Task: estimate the DD-r²SCAN result for the (N_i–Sc_Ga) defect complex in wurtzite gallium nitride (lowest-energy configuration for each charge state) (remark: not checked against measurements).
Answer: transition level above valence band (0/-1) 2.67 eV, pressure coefficient of the transition level's height above the valence band (0/-1) 4 meV/GPa and pressure coefficient of the transition level's depth below the conduction band (0/-1) 33 meV/GPa

Task: estimate the HSE06 ΔSCF on r²SCAN+rVV10 geometries result for a C atom (bonded to 3 H and C; one of 4 alike) of intact adsorbed Hf(NEtMe)4 on ZrO2(-111) (monoclinic, hydroxylated, bridging OH at 4.5 nm⁻²) (surface coverage 0.75 nm⁻²) (remark: not checked against measurements; at best metastable, as a reacted form is lower; a bond of the surface opens).
Answer: core-level C 1s binding-energy shift (relative to C bonded to 3 H and C in gaseous Hf(NEtMe)4) -0.73 eV